First-principles data

Within PET-OMAD-S (machine-learned potential), Ga2PAs [C2/m] is found to have a volume of 21.5 Å³/atom. Within GGA-PBEsol, monoclinic Cu2SnS3 is found to have a calculated band gap of 0.00 eV. MgGeP2O8 [C2/m] (+2% uniaxial strain along [001]) was studied in HSE, where its calculated band gap equals 5.54 eV. Ga4CO4 [Cmc21] was studied in DFT-LDA (remark: doubtful), where its hole mass (harmonic mean over directions) equals 0.782 m_e.